{"compound": "In4AlAs2Sb3", "space_group": "Imm2", "system": "(100) surface, 8.9 Å film", "method": "HSE06 hybrid DFT", "calculated band gap E_g [eV]": 1.29}
{"compound": "VNi₂Al", "space_group": "Fm3̄m, no. 225", "expt.": "band gap 0 eV (Heusler, a metal, no gap)", "method": "DFT (PBEsol)", "calculated band gap E_g [eV]": 0.00}
{"compound": "In₂Au₂Sn", "space_group": "P3̄m1, no. 164", "method": "DFT (PBEsol)", "calculated band gap E_g [eV]": 0.00}
{"compound": "Al₂PSb", "space_group": "I4̄2d, no. 122", "method": "HSE06 hybrid DFT", "calculated band gap E_g [eV]": 1.80}
{"compound": "Li₃As", "space_group": "P6₃/mmc, no. 194", "system": "(0001) surface, 3.9 Å thick layer", "method": "evGW0@r²SCAN", "calculated band gap E_g [eV]": 2.77}
{"compound": "ScAlGe", "space_group": "Cmcm, no. 63", "system": "(010) surface, 9.8 Å thick layer", "method": "MVS", "calculated band gap E_g [eV]": 0.00}
{"compound": "Pd₈GaGe₂", "space_group": "Immm, no. 71", "system": "(001) surface, 5.8 Å thick layer", "method": "r2SCAN meta-GGA", "calculated band gap E_g [eV]": 0.00}
{"compound": "Nb₄AgAu₃In₄", "space_group": "Imm2, no. 44", "method": "DFT (PBEsol)", "calculated band gap E_g [eV]": 0.00}